Calculated properties

Task: estimate the PBEsol ΔSCF on r²SCAN+rVV10 geometries result for a C atom (in C13H17Hf; bonded to 3 H and C; one of 2 alike) of the adsorbed product of the step O-H* + Hf(MeCp)2Me(OMe) → O-Hf(MeCp)2Me* + MeOH on OH-terminated α-cristobalite SiO₂(101) bearing 4.9 single Si–OH groups per square nanometer (surface coverage 0.61 nm⁻²) (remark: its lab check passed, but had no case like this; the product may have lower forms).
Answer: core-level C 1s binding energy (from the vacuum level of the adsorbate-free surface, calibrated to one measured line) 290.12 eV